First-principles data

DFT (PBEsol) predicts that Ga₂SbAs [P4̄m2] has a theoretical band gap of 0.2 eV. Measurements on GaAs0.5Sb0.5 (alloy, F-43m) find a band gap of 0.81 eV.

PBE+D3(BJ) gives LiMgAs [P4/nmm] a theoretical band gap of 0.0 eV.